compound, system, functional, remark, "γ_surf (mean of both faces, relative to the equally strained crystal) [J m-2]", "E_rel (ref. bulk m-phase, P21/c, at zero strain) [meV per cation]", total energy of the uncleaved crystal at matching strain relative to that of undeformed monoclinic bulk (space group P21/c) [meV per cation], abs. face-to-face vacuum-level offset [eV]
isolated slab with 6 metal-atom layers built from bulk ferroelectric Pca21 ZrO₂ in the (100) orientation, "polar axis c, at -1.5% biaxial strain, bare", LDA on r2SCAN+rVV10 geometries, not checked against measurements, 1.77, 495.1, 35.5, 0.00